DFT results

formula, symmetry, system, functional, result
RbLiHfF6, P312, -, vdW-DF-C09, calculated min. direct gap 7.487 eV
rhombohedral MnRuRhGa, #160, -, r²SCAN, volume 13.5 Å3/atom
ZnGa2S4, P-3m1, at 8 GPa, HSE06+D3, m_e* 0.42 m₀
SnSi3O8, C2, +1.5% biaxial strain in the (001) plane, GGA-PBEsol, elastic strain energy 0.273 meV/atom; mean in-plane stress σ_∥ (positive = tensile) 0.450 GPa